freestanding (101)-oriented tetragonal Hf0.5Zr0.5O2 (P42/nmc) thin film with a thickness of 6 cation layers, indexed with a = 3.6 Å, b = 3.6 Å, c = 5.2 Å, alternating Hf/Zr layers, coverage of 2 H2O per 45 Å² surface cell on each side | r2SCAN+rVV10 (remark: not checked against measurements) | surface stress σ_s parallel to the 7.16 Å side of the cell (+ tensile, − compressive): 1.72 N/m | transverse surface stress (90° to the 7.16 Å cell axis, tensile > 0): 1.50 N/m | magnitude of the shear component of the surface stress along the 7.16 Å axis: 0.65 N/m